First-principles data

Within r2SCAN+rVV10, isopropoxodimethylaluminium adsorbed on a full inhibitor layer of (dimethylamino)trimethylsilane (bound by SiMe3(NMe2) → SiC5H14N* + ½ H2; 2.0 per nm²), less one molecule per cell, on clean W(110) (1.48 nm² cell) (remark: not checked against measurements) is found to have a molecular adsorption energy (negative if bound) of -2.87 eV.